Formula; Case; Method; Remark; Smallest-magnitude principal value of the ⁶⁹Ga hyperfine tensor [MHz]; Intermediate-magnitude principal value of the ⁶⁹Ga hyperfine tensor [MHz]; Principal value of A(⁶⁹Ga) with the greatest magnitude [MHz]
GaN; Mo incorporated on the Ga sublattice, charge +2, spin 1/2, about Cs symmetry, nucleus: Ga with 4 N at 1.92 to 2.03 Å, 3.22 Å from the atom with the most spin, mean of 2 alike; HSE; the isotropic part lacks core polarization; 67.8; 68.2; 82.1